Crystal; Space group; Case; Method; Remark; Result
NiFe2(PO4)3; R-3c; evaluated at temperature T = 300 K; r²SCAN+U; -; "cubic force at classical thermal amplitudes (% of harmonic) 16; percent of heat-carrying phonon scattering due to four-phonon processes 24; coherence contribution to lattice thermal conductivity in percent 25"
RbOH·H2O; Cmc21; holes; r²SCAN + SOC; The holes are so heavy that they may hop rather than move in bands, which the calculation assumes; "largest ratio of power factor to scattering time at 300 K 17 ×10¹⁰ W/(m K² s); largest ratio of power factor to scattering time at 600 K 16 ×10¹⁰ W/(m K² s); largest ratio of power factor to scattering time at 900 K 15 ×10¹⁰ W/(m K² s)"
Sn3TeSeS; P21/m; holes; r²SCAN + SOC; The undoped crystal's own electrons and holes change the coefficient by 10 μV/K or more up to 10¹⁹ per cm³ at 600 K and up to 10¹⁹ at 900 K, and the second set's often at heavier doping and lower temperature too. Those values, of which some even have their sign reversed, hang on the gap, and on giving electrons and holes the same relaxation time. r2SCAN usually makes a gap too narrow. HSE06 gives these bands a gap of 0.54 eV; "thermopower S with 1e+18 carriers/cm³ at 900 K -105 uV/K; thermopower S with 1e+19 carriers/cm³ at 900 K 106 uV/K; thermopower S with 1e+20 carriers/cm³ at 900 K 236 uV/K; thermopower S with 1e+21 carriers/cm³ at 900 K 92 uV/K"
Tm(OH)2Cl; P21/m; n-type carriers; r²SCAN + SOC; -; "thermopower S with 1e+18 carriers/cm³ at 600 K -596 uV/K; thermopower S with 1e+19 carriers/cm³ at 600 K -398 uV/K; thermopower S with 1e+20 carriers/cm³ at 600 K -210 uV/K; thermopower S with 1e+21 carriers/cm³ at 600 K -75 uV/K"